When gaseous ZnEt2(OMe2)⁻ (doublet, in loosely held pieces, anion of: (dimethyl ether)diethylzinc) is calculated with ωB97X-D3(BJ) (remark: more diffuse functions might bind the anion more; the ion is at best metastable), the distance between the closest pair of zinc and carbon atoms is 2.029 Å and the r(Zn-O) is 4.451 Å. We ran ωB97X-D3(BJ) on gaseous ZnEt2(PMe3)⁻ (doublet, in loosely held pieces, anion of: diethyl(trimethylphosphine)zinc) (remark: the ion is at best metastable) and found that its distance between the closest pair of zinc and carbon atoms is 2.038 Å and its r(Zn-P) is 4.613 Å. We ran ωB97X-D3(BJ) on gaseous ZnMe(iPr)⁺ (doublet, cation of: isopropyl(methyl)zinc) and found that its shortest Zn–C bond length (central atom to ligand) is 1.942 Å, its longest Zn(center)–C(ligand) distance is 2.160 Å and its C–Zn–C angle is 179 deg. We ran ωB97X-D3(BJ) on gaseous ZnMe2(OMe2)⁺ (doublet, cation of: (dimethyl ether)dimethylzinc) and found that its shortest Zn–C bond length (central atom to ligand) is 1.972 Å, its longest Zn(center)–C(ligand) distance is 2.156 Å, its r(Zn-O) is 1.976 Å, its C–Zn–C angle is 107 deg, its smallest C–Zn–O valence angle is 111 deg and its maximum bond angle θ(C-Zn-O) is 142 deg. When gaseous ZnEt2(thf)⁺ (doublet, cation of: diethyl(tetrahydrofuran)zinc) is calculated with ωB97X-D3(BJ), the shortest Zn–C bond length (central atom to ligand) is 1.970 Å, the longest Zn(center)–C(ligand) distance is 2.217 Å, the r(Zn-O) is 1.968 Å, the C–Zn–C angle is 111 deg, the smallest C–Zn–O valence angle is 106 deg and the maximum bond angle θ(C-Zn-O) is 143 deg. When gaseous ZnEt2(AsH3)⁺ (doublet, cation of: (arsine)diethylzinc) is calculated with ωB97X-D3(BJ), the shortest Zn–C bond length (central atom to ligand) is 1.967 Å, the longest Zn(center)–C(ligand) distance is 2.251 Å, the r(Zn-As) is 2.498 Å, the smallest As–Zn–C valence angle is 104 deg, the maximum bond angle θ(As-Zn-C) is 147 deg and the C–Zn–C angle is 109 deg. We ran ωB97X-D3(BJ) on gaseous ZnMe2(NCMe)⁺ (doublet, cation of: (acetonitrile)dimethylzinc) and found that its shortest Zn–C bond length (central atom to ligand) is 1.952 Å, its longest Zn(center)–C(ligand) distance is 2.225 Å, its r(Zn-N) is 1.981 Å, its C–Zn–C angle is 105 deg, its smallest C–Zn–N valence angle is 105 deg and its maximum bond angle θ(C-Zn-N) is 150 deg. When gaseous ZnEt(vinyl) (name: ethyl(vinyl)zinc) is calculated with ωB97X-D3(BJ), the shortest Zn–C bond length (central atom to ligand) is 1.934 Å, the longest Zn(center)–C(ligand) distance is 1.950 Å and the C–Zn–C angle is 179 deg. When gaseous ZnMe(CH2SiMe3)⁺ (doublet, cation of: methyl(trimethylsilylmethyl)zinc) is calculated with ωB97X-D3(BJ), the shortest Zn–C bond length (central atom to ligand) is 1.937 Å, the longest Zn(center)–C(ligand) distance is 2.081 Å and the C–Zn–C angle is 170 deg.